First-principles data

Crystal & Space group & Method & Stiffness coefficient c45 [GPa] & Stiffness coefficient c46 [GPa] & Stiffness coefficient c56 [GPa] \\
\hline
Rb4CuSi2O7 & P-1 & DFT (r2SCAN) & -0.5 & 0.4 & 0.6 \\